1. monoclinic Zr$_6$C$_4$NO (space group C2/m, No. 12): MACE-MPA-0 (machine-learned potential) bulk modulus B 249 GPa
2. tetragonal intermetallic Ta$_2$WAl (space group P4/mmm, No. 123): DFT-HSE06 bulk modulus B 212 GPa
3. tetragonal CsNa$_2$TaSe$_4$ (cesium sodium tantalum selenide) (space group I-42m, No. 121): MACE-MPA-0 (machine-learned potential) bulk modulus B 19 GPa
4. ScHf3C2S2 (space group P3m1): DFT-PBEsol bulk modulus B 173 GPa
5. tetragonal intermetallic TaCo$_2$Ni (space group I-4m2, No. 119): DFT-PBEsol bulk modulus B 251 GPa
6. Mn2Co3Ni3 (space group P4mm): PET-OMat-S (machine-learned potential) bulk modulus B 111 GPa
7. tetragonal intermetallic NbRh$_2$Zn (space group I4/mmm, No. 139): PET-MAD-S 1.6 (machine-learned potential) (remark: doubtful: it relaxed to a cell whose proportions differ from the given one's by over 8%) bulk modulus B 217 GPa
8. Ti3SnC (space group Pm-3m): DFT-PBEsol bulk modulus B 162 GPa
9. tetragonal BeGeSb$_2$ (space group I-42d, No. 122): PET-OMat-S (machine-learned potential) bulk modulus B 52 GPa
10. orthorhombic V$_5$Mn$_6$Ge (vanadium manganese germanide) (space group Cmmm, No. 65): DFT-PBEsol bulk modulus B 254 GPa
11. rhombohedral intermetallic Pt$_4$Au$_3$ (space group R-3m, No. 166): PET-OMat-S (machine-learned potential) bulk modulus B 190 GPa
12. rhombohedral Lu$_8$O$_8$H$_3$F$_5$ (space group R3m, No. 160): DFT-PBEsol bulk modulus B 143 GPa
13. monoclinic TiNb$_2$SiGe$_5$ (space group C2, No. 5): PET-OMat-S (machine-learned potential) bulk modulus B 135 GPa
14. Ni6In2N (space group Fm-3m): MACE-MPA-0 (machine-learned potential) bulk modulus B 149 GPa
15. MnFe2Pt8 (space group C2/m): MACE-MPA-0 (machine-learned potential) bulk modulus B 219 GPa
16. Ta3V3Si2 (space group R32): PET-OMat-S (machine-learned potential) bulk modulus B 178 GPa
17. tetragonal intermetallic VCr$_2$Co$_5$ (space group I4/mmm, No. 139): SevenNet-0 (machine-learned potential) bulk modulus B 175 GPa
18. tetragonal MgBePbGeP$_4$ (space group I-4, No. 82): DFT-PBEsol bulk modulus B 69 GPa
19. trigonal intermetallic MnIr$_3$Al$_2$ (space group P-3m1, No. 164): DFT-PBEsol bulk modulus B 249 GPa
20. orthorhombic BiMgPSr₂ (space group Cmc2₁): DFT-r2SCAN bulk modulus B 39 GPa
21. cubic intermetallic TiTaNbIr (space group F-43m, No. 216): DFT-PBEsol bulk modulus B 228 GPa
22. monoclinic intermetallic In$_8$Sn$_3$ (space group C2/m, No. 12): MACE-MPA-0 (machine-learned potential) (remark: doubtful: it relaxed to a cell whose proportions differ from the given one's by over 8%) bulk modulus B 34 GPa
23. tetragonal intermetallic LaZr$_2$Ga$_2$ (space group I4/mmm, No. 139): DFT-PBEsol bulk modulus B 85 GPa
24. tetragonal AgZnCdAlS$_4$ (space group I-4, No. 82): DFT-r2SCAN bulk modulus B 70 GPa
25. tetragonal Ga$_2$SiSe (space group I-42d, No. 122): PET-OMat-S (machine-learned potential) bulk modulus B 55 GPa
26. orthorhombic WPt$_2$Si$_3$ (tungsten platinum silicide) (space group Pmc2$_1$, No. 26): MACE-MPA-0 (machine-learned potential) bulk modulus B 222 GPa
27. monoclinic MgTl$_2$SiTe$_3$Se (space group Cm, No. 8): DFT-r2SCAN bulk modulus B 22 GPa
28. Mg2Co4AsP3 (space group Amm2): DFT-r2SCAN bulk modulus B 154 GPa
29. tetragonal AgIn$_2$BiTe$_2$ (silver indium bismuth telluride) (space group I-4m2, No. 119): DFT-PBEsol bulk modulus B 41 GPa
30. monoclinic Ga$_5$Al$_3$Sb$_8$ (gallium aluminum antimonide) (space group Cm, No. 8): DFT-PBEsol bulk modulus B 53 GPa
31. MnCd6 (space group Cmcm): PET-OMat-S (machine-learned potential) bulk modulus B 57 GPa
32. cubic intermetallic TaMnCoAl (space group F-43m, No. 216): MACE-MPA-0 (machine-learned potential) bulk modulus B 216 GPa